Calculated properties

Formula & Space group & Method & Result \\
\hline
KLaTe4 & P4/nbm & r2SCAN+rVV10 & D_calc 5.36 g/cm³; decomposition energy ΔEd (compound minus competing phases) 7 meV atom⁻¹; E_coh 3.72 eV atom⁻¹ \\
C14 ScFe2 & P6_3/mmc & DFT-r2SCAN & D_calc 5.93 g/cm³; decomposition energy ΔEd (compound minus competing phases) 18 meV atom⁻¹; E_coh 4.60 eV atom⁻¹; density of states at the Fermi energy 0.69 per eV per atom \\
TlInS2-III & P6_3/mmc & DFT-PBE & D_calc 6.41 g/cm³; decomposition energy ΔEd (compound minus competing phases) 17 meV atom⁻¹; E_coh 3.14 eV atom⁻¹ \\
K2NaLaP2 & Ibam & DFT-r2SCAN & D_calc 2.56 g/cm³; decomposition energy ΔEd (compound minus competing phases) 63 meV atom⁻¹; E_coh 3.07 eV atom⁻¹ \\
ordered Nb3In0.5Al0.5 & F4_132 & DFT-r2SCAN & D_calc 8.00 g/cm³; E_coh 5.73 eV atom⁻¹; density of states at the Fermi energy 1.41 per eV per atom \\
Li9BN4 & C2/c & DFT-r2SCAN & D_calc 1.58 g/cm³; decomposition energy ΔEd (compound minus competing phases) 39 meV atom⁻¹; E_coh 3.45 eV atom⁻¹ \\
Sr2AuSb & Fm-3m & r2SCAN+rVV10 & D_calc 6.82 g/cm³; decomposition energy ΔEd (compound minus competing phases) 16 meV atom⁻¹; E_coh 3.68 eV atom⁻¹ \\
Li2AuF5 & I4/m & DFT-r2SCAN & D_calc 4.66 g/cm³; E_coh 3.53 eV atom⁻¹ \\
Rb2LiTaO4 & P2/c & r2SCAN+rVV10 & D_calc 6.15 g/cm³; decomposition energy ΔEd (compound minus competing phases) 121 meV atom⁻¹; E_coh 5.30 eV atom⁻¹ \\
Sr2CdO3 & Pnma & DFT-r2SCAN & D_calc 5.49 g/cm³; decomposition energy ΔEd (compound minus competing phases) 128 meV atom⁻¹; E_coh 4.48 eV atom⁻¹ \\
LiV2SiO6 & C2 & r2SCAN+U & D_calc 3.79 g/cm³ \\
UNpAlB6 & Pbam & DFT-r2SCAN & D_calc 9.73 g/cm³; E_coh 6.11 eV atom⁻¹; density of states at the Fermi energy 0.341 per eV per atom \\